DFT results

| compound | space group | theory | result |
|---|---|---|---|
| ordered W0.75Mo0.25Ge0.25Si1.75 | P4mm | PET-MAD-S 1.6 (machine-learned potential) | elastic constant C44 181.3 GPa; Poisson's ratio (Hill average) 0.163; longitudinal speed of sound in a polycrystal 6.705 km/s; transverse speed of sound in a polycrystal 4.255 km/s; elastic Debye temperature 584.8 K |
| CsClF | I4/mmm | PET-MAD-S 1.6 (machine-learned potential) | elastic constant C44 6.45 GPa; Poisson's ratio (Hill average) 0.318; longitudinal speed of sound in a polycrystal 3.034 km/s; transverse speed of sound in a polycrystal 1.569 km/s; elastic Debye temperature 170.6 K |
| Sc2LiGa3 | P3m1 | PET-MAD-S 1.6 (machine-learned potential) | elastic constant C44 59.02 GPa; Poisson's ratio (Hill average) 0.195; longitudinal speed of sound in a polycrystal 5.364 km/s; transverse speed of sound in a polycrystal 3.302 km/s; elastic Debye temperature 415.5 K |
| Zr3Pd4Bi2As2 | I-42m | PBEsol | elastic constant C44 41.82 GPa; highest zone-centre vibration of the computed cell 230.7 cm⁻¹; energy of mixing from Zr3Pd4As4 and Zr3Pd4Bi4 in the I-42m structure 40.81 meV/atom; Poisson's ratio (Hill average) 0.349; longitudinal speed of sound in a polycrystal 4.256 km/s; transverse speed of sound in a polycrystal 2.048 km/s |
| K2Li2SSe | P4mm | PET-MAD-S 1.6 (machine-learned potential) | elastic constant C44 14.45 GPa; Poisson's ratio (Hill average) 0.248; longitudinal speed of sound in a polycrystal 4.448 km/s; transverse speed of sound in a polycrystal 2.575 km/s; elastic Debye temperature 299.4 K |
| HfVNi2Ge4 | P4mm | PET-OMat-S (machine-learned potential) | elastic constant C44 84.77 GPa; Poisson's ratio (Hill average) 0.291; longitudinal speed of sound in a polycrystal 5.061 km/s; transverse speed of sound in a polycrystal 2.749 km/s; elastic Debye temperature 371.3 K |
| Ti3C2N | I4/mmm | SevenNet-l3i5 (machine-learned potential) | elastic constant C44 156.7 GPa; Poisson's ratio (Hill average) 0.227; longitudinal speed of sound in a polycrystal 9.711 km/s; transverse speed of sound in a polycrystal 5.772 km/s; elastic Debye temperature 881.8 K |
| Al2BSb3 | I-4m2 | PBEsol | elastic constant C44 40.62 GPa; Poisson's ratio (Hill average) 0.275; Vickers hardness (empirical estimate) 5.146 GPa; longitudinal speed of sound in a polycrystal 4.829 km/s; transverse speed of sound in a polycrystal 2.691 km/s; elastic Debye temperature 303.9 K |
| AgCuHgGeSe4 | I-4 | PBEsol | elastic constant C44 26.76 GPa; Poisson's ratio (Hill average) 0.362; longitudinal speed of sound in a polycrystal 3.630 km/s; transverse speed of sound in a polycrystal 1.688 km/s; elastic Debye temperature 195.7 K |
| Ga2AlB2Sb5 | R3m | PET-OMAD-S (machine-learned potential) | elastic constant C44 27.73 GPa; Poisson's ratio (Hill average) 0.281; Vickers hardness (empirical estimate) 4.861 GPa; longitudinal speed of sound in a polycrystal 4.385 km/s; transverse speed of sound in a polycrystal 2.419 km/s; elastic Debye temperature 278.0 K |
| Cs2ScCl5 | P4/mmm | PET-OMat-S (machine-learned potential) | elastic constant C44 4.40 GPa; Poisson's ratio (Hill average) 0.267; longitudinal speed of sound in a polycrystal 2.538 km/s; transverse speed of sound in a polycrystal 1.432 km/s; elastic Debye temperature 141.7 K |
| Hf2N2S | I4/mmm | PET-OMAD-S (machine-learned potential) | elastic constant C44 8.19 GPa; Poisson's ratio (Hill average) 0.403 |